A C atom (bonded to 4 C) of intact adsorbed tBuCOOH on adsorbate-free Ru(0001) (surface concentration Γ = 0.99 nm⁻²) was studied in r2SCAN ΔSCF on r2SCAN+rVV10 geometries (remark: not checked against measurements; the hole is probably overscreened in this small cell; a charge-transfer final state, so the main line may lie higher), where its core-level C 1s binding-energy shift (relative to C bonded to 4 C in gaseous tBuCOOH, after adding the adsorbate-free surface's work function) equals -0.40 eV and its final-state (screening) part of the C 1s shift (relative to C bonded to 4 C in gaseous tBuCOOH, after adding the adsorbate-free surface's work function) equals -1.55 eV.